First-principles data

Compound & System & Method & Remark & Result \\
\hline
fragmentation of surface-bound CH$_{2}$NC into surface-bound CH$_{2}$ and CN on the (001) face of beta-Mo$_{2}$N terminated by molybdenum and nitrogen & - & RPBE//rev-vdW-DF2 & the program warned about an electronic state & E$_{TS}$ − E$_{IS}$, with the adsorbed reactant as initial state 1.14 eV \\
elementary step Ti(HF)NF$_{2}$* → TiNF$_{2}$* + HF* on TiN(100) with mixed N/Ti termination & - & optB88-vdW//rev-vdW-DF2 & the same calculation in rev-vdW-DF2 missed its lab check; a bond is so stretched that an adsorbate may be little more than its pieces; freeing the products takes more than this barrier; a reactant or product has no intact minimum & E$_{TS}$ − E$_{IS}$, with the adsorbed reactant as initial state 0.18 eV \\
surface reaction CoH(PF$_{3}$)_ads → Co(PF$_{3}$)_ads + H_ads on single-crystal Co(0001) & - & RPBE//rev-vdW-DF2 & a ligand is bound by another atom than usual & E$_{TS}$ − E$_{IS}$, with the adsorbed reactant as initial state 0.09 eV \\
dissociation step *MoO$_{2}$(C$_{2}$H$_{5}$)Cl → *MoO$_{2}$Cl + *C$_{2}$H$_{5}$ on the (110) facet of Mo & - & r2SCAN+rVV10//rev-vdW-DF2 & the same calculation in rev-vdW-DF2 missed its lab check; the barrier may be too low, as DFT didn't follow the whole path; an earlier saddle may be higher & E$_{TS}$ − E$_{IS}$, with the adsorbed reactant as initial state 0.41 eV \\
the reaction SiI3N(CH3)2* → SiI2N(CH3)2* + I* on Si-terminated tetragonal MoSi2(112) & - & optB88-vdW//rev-vdW-DF2 & the same calculation in rev-vdW-DF2 missed its lab check & E$_{TS}$ − E$_{IS}$, with the adsorbed reactant as initial state 0.19 eV; E$_{TS}$ relative to the gas-phase reactant -1.09 eV \\
the reaction SiH2Cl* → SiH2* + Cl* on Si-terminated IrSi(011) (axes b < a < c) & - & r2SCAN+rVV10//rev-vdW-DF2 & the same calculation in rev-vdW-DF2 missed its lab check & E$_{TS}$ − E$_{IS}$, with the adsorbed reactant as initial state 0.12 eV \\
the reaction MeCpH* → (MeCp)* + H* on Si-terminated PtSi(011) (axes b < a < c) & MeCpH: 1-methylcyclopentadiene & RPBE//rev-vdW-DF2 & - & E$_{TS}$ − E$_{IS}$, with the adsorbed reactant as initial state 1.07 eV; E$_{TS}$ relative to the gas-phase reactant 0.06 eV \\
the reaction HI* → H* + I* on Ru(0001) precovered with 5.9 I per nm² & 1.02 nm² cell & optB88-vdW//rev-vdW-DF2 & the same calculation in rev-vdW-DF2 missed its lab check on clean surfaces' barriers; the saddle is mainly another motion than the bond's breaking & E$_{TS}$ − E$_{IS}$, with the adsorbed reactant as initial state 0.21 eV; reverse barrier referenced to the products adsorbed separately 1.30 eV \\
the reaction AlCl2I* → AlCl2* + I* on Al-terminated Al3Ti(110) & - & rev-vdW-DF2 & this method missed its lab check & E$_{TS}$ − E$_{IS}$, with the adsorbed reactant as initial state 0.08 eV; E$_{TS}$ relative to the gas-phase reactant -2.12 eV \\
C$_{2}$H$_{4}$* → 2 CH$_{2}$* on Al/Ni-terminated NiAl(110) & - & RPBE//rev-vdW-DF2 & the reactant is unbound in this method, so this means little & E$_{TS}$ − E$_{IS}$, with the adsorbed reactant as initial state 1.50 eV \\
the reaction CH3C(O)O* → CH3CO* + O* on Ir(211) & - & r2SCAN+rVV10//rev-vdW-DF2 & the same calculation in rev-vdW-DF2 missed its lab check & E$_{TS}$ − E$_{IS}$, with the adsorbed reactant as initial state 1.31 eV \\
the reaction CH2NC(CH3)NC* → CHNC(CH3)NC* + H* on Rh(111) & - & RPBE//rev-vdW-DF2 & - & E$_{TS}$ − E$_{IS}$, with the adsorbed reactant as initial state 0.47 eV \\
the reaction Ta(NH)Br5* → Ta(HBr)NBr4* on N-terminated ε-TaN(10-11) & - & rev-vdW-DF2 & this method missed its lab check; only an estimate, as no saddle converged & E$_{TS}$ − E$_{IS}$, with the adsorbed reactant as initial state 1.16 eV \\
elementary step PH$_{3}$* → PH$_{2}$* + H* at the Al/Ir-terminated (110) surface of IrAl & - & optB88-vdW//rev-vdW-DF2 & the same calculation in rev-vdW-DF2 missed its lab check & E$_{TS}$ − E$_{IS}$, with the adsorbed reactant as initial state 0.41 eV; E$_{TS}$ relative to the gas-phase reactant -1.32 eV \\
bond scission of adsorbed Nb(CH$_{3}$O)$_{5}$ that gives Nb(CH$_{3}$O)$_{4}$* and CH$_{3}$O* on the Si-terminated (10-12) surface of NbSi$_{2}$ & - & r2SCAN+rVV10//rev-vdW-DF2 & the same calculation in rev-vdW-DF2 missed its lab check; the saddle has no imaginary mode on a rigid slab & E$_{TS}$ − E$_{IS}$, with the adsorbed reactant as initial state 0.12 eV; E$_{TS}$ relative to the gas-phase reactant -2.75 eV \\
the reaction (EtCp)* → cyclo[C(CHCH3)CHCHCHCH]* + H* on Ni-terminated δ-Ni2Si(100) (axes b < a < c) & - & RPBE//rev-vdW-DF2 & - & E$_{TS}$ − E$_{IS}$, with the adsorbed reactant as initial state 0.76 eV \\
the reaction SiBr* → Br* + Si* on Si/Ti-terminated C54-TiSi2(131) (axes a < b < c) & - & optB88-vdW//rev-vdW-DF2 & the same calculation in rev-vdW-DF2 missed its lab check & E$_{TS}$ − E$_{IS}$, with the adsorbed reactant as initial state 0.13 eV \\
CH$_{3}$C(CH$_{2}$)CH$_{2}$(ads) → CH$_{3}$C(CH)CH$_{2}$(ads) + H(ads) on Si-terminated Mo$_{3}$Si(110) & - & rev-vdW-DF2 & this method missed its lab check & E$_{TS}$ − E$_{IS}$, with the adsorbed reactant as initial state 0.88 eV \\
surface reaction CH$_{3}$C(O)CHC(O)CHO_ads → CH$_{3}$C(O)CHC(O)CO_ads + H_ads on single-crystal Cu(111) & - & optB88-vdW//rev-vdW-DF2 & the same calculation in rev-vdW-DF2 missed its lab check & E$_{TS}$ − E$_{IS}$, with the adsorbed reactant as initial state 0.92 eV \\
the reaction Ta((CH3)3CN)* → Ta(CH3C(CH2)(CH3)N)* + H* on Si-terminated TaSi2(10-12) & - & rev-vdW-DF2 & this method missed its lab check; the barrier may be too low, as DFT didn't follow the whole path & E$_{TS}$ − E$_{IS}$, with the adsorbed reactant as initial state 0.98 eV \\
bond cleavage in SiH$_{2}$I$_{2}$* yielding SiH$_{2}$I* and I* on the Ni/Si-terminated (111) facet of NiSi decorated with Si adatoms at 2.6 nm⁻² & 1.16 nm² surface supercell & optB88-vdW//rev-vdW-DF2 & the same calculation in rev-vdW-DF2 missed its lab check on clean surfaces' barriers & E$_{TS}$ − E$_{IS}$, with the adsorbed reactant as initial state 0.46 eV; reverse barrier referenced to the products adsorbed separately 1.34 eV; E$_{TS}$ relative to the gas-phase reactant -0.26 eV \\
elementary step SiI$_{2}$* → SiI* + I* at the Co/Si-terminated (100) surface of CoSi & - & r2SCAN+rVV10//rev-vdW-DF2 & the same calculation in rev-vdW-DF2 missed its lab check; the slab's lower magnetic state isn't used & E$_{TS}$ − E$_{IS}$, with the adsorbed reactant as initial state 0.26 eV; E$_{TS}$ relative to the gas-phase reactant -3.75 eV \\
the reaction SiCl2* → SiCl* + Cl* on W(110) & - & optB88-vdW//rev-vdW-DF2 & the same calculation in rev-vdW-DF2 missed its lab check; further bonds break past the saddle & E$_{TS}$ − E$_{IS}$, with the adsorbed reactant as initial state 0.04 eV; E$_{TS}$ relative to the gas-phase reactant -2.92 eV \\
reaction Co(CH3CH(CH3)NCHCNCH(CH3)CH3)(iPr-dad)* → Co(iPr-dad)* + CH3CH(CH3)NCHCNCH(CH3)CH3* on Si-terminated CoSi2(111) & iPr-dad: 1,4-diisopropyl-1,4-diazabutadiene & RPBE//rev-vdW-DF2 & close to its periodic image, so may depend on the cell's size; the barrier may be too low, as DFT didn't follow the whole path; the barrier may be far too high, as the path may not begin at the reactant's lowest pose; DFT didn't follow the whole path & E$_{TS}$ − E$_{IS}$, with the adsorbed reactant as initial state 0.86 eV \\